DFT results

According to GGA-PBEsol, CaMgO2 (calcium magnesium dioxide) (Pmmn, #59) has a volume per atom of 11.5 A^3/atom.
According to OFR2, Mo3Ru (P4/mmm, #123) has a volume per atom of 15.0 A^3/atom.
According to PET-OMAD-S+D3(BJ) (machine-learned potential), InGaZnO4 (indium gallium zinc oxide) (R3m, #160) has a volume per atom of 11.5 A^3/atom.
According to HISS, CrAu4 (C2/m) has a volume per atom of 17.3 A^3/atom.
At the SOGGA level, InCu (P63/mmc) (at 20 GPa) shows a volume per atom of 15.5 A^3/atom.
At the SOGGA level, IrPdSi (F-43m, #216) shows a volume per atom of 14.6 A^3/atom.
According to r²SCAN, Zn6S5Te (Cm, #8) has a volume per atom of 21.0 A^3/atom.
According to r2SCAN+SOC, Tl2GeS (I-42d, #122) has a volume per atom of 29.9 A^3/atom.
At the optB88-vdW level, SrTe (strontium monotelluride) (P63/mmc, #194) (at p = 6 GPa) shows a volume per atom of 33.3 A^3/atom.
According to mBEEF, Sr2CdPbS4 (P2/m, #10) has a volume per atom of 26.0 A^3/atom.
At the r²SCAN level, LaPdNiZn (R3m, #160) shows a volume per atom of 19.3 A^3/atom.
According to rVV10, ordered YSc0.5In0.5N2 (Cmmm, #65) has a volume per atom of 13.8 A^3/atom.
According to PET-MAD-S 1.6 (machine-learned potential), SrSc2In3 (P4/mmm) has a volume per atom of 25.5 A^3/atom.
At the LDA level, Ti2Pt (I4/mmm, #139) shows a volume per atom of 15.1 A^3/atom.
According to r²SCAN, Zn6S5Se (C2/m, #12) has a volume per atom of 16.6 A^3/atom.
At the GFN1-xTB (tight binding) level, ordered Si0.5Sn0.5 (Cm, #8) (at p = 6 GPa) (remark: doubtful: this method may have relaxed the cell to another structure than the given one) shows a volume per atom of 24.2 A^3/atom.
According to HSE06+D3(BJ), H2ScBr5 (P1, #1) has a volume per atom of 24.9 A^3/atom.
According to GGA-PBEsol, AuAlSe2 (I-42d, #122) has a volume per atom of 23.8 A^3/atom.
At the r²SCAN level, Ti2ZnGe (P4/mmm, #123) shows a volume per atom of 15.2 A^3/atom.
At the HSE level, NaLi2Se8S (Imm2, #44) shows a volume per atom of 24.1 A^3/atom.
At the MEAM (force field) level, Mn3FeNi2 (P4/mmm, #123) (remark: doubtful: it relaxed to a cell whose proportions differ from the given one's by over 8%) shows a volume per atom of 11.8 A^3/atom.
At the PET-OMat-S (machine-learned potential) level, Zr2WV3 (R-3m) shows a volume per atom of 17.1 A^3/atom.
At the SCAN+rVV10 level, Sr2IrCu (R3m) shows a volume per atom of 30.1 A^3/atom.
According to PET-MAD-S 1.6 (machine-learned potential), Ta2GaC (R-3m, #166) has a volume per atom of 14.2 A^3/atom.
According to PET-MAD-S 1.6 (machine-learned potential), RbLi2BiBr3Cl3 (P1) (+0.5% biaxial strain in the (100) plane) has a volume per atom of 32.4 A^3/atom.
At the r²SCAN level, Na2CdSnBr6 (R3, #146) shows a volume per atom of 30.8 A^3/atom.
At the r²SCAN level, ZnN2 (P6/mmm, #191) shows a volume per atom of 13.6 A^3/atom.
According to GGA-PBEsol, YTaSbO (P4/nmm) has a volume per atom of 19.0 A^3/atom.
At the SevenNet-l3i5 (machine-learned potential) level, ZrAuCu4 (P6/mmm, #191) shows a volume per atom of 15.0 A^3/atom.
According to LDA, Pb2BiI (R-3m, #166) has a volume per atom of 34.6 A^3/atom.
According to r2SCAN+D3(BJ)-ATM, SrAgSCl (P4/nmm, #129) (-2.4% uniaxial deformation along [001]) has a volume per atom of 22.5 A^3/atom.
According to rVV10, NbO2F (Cc) has a volume per atom of 14.6 A^3/atom.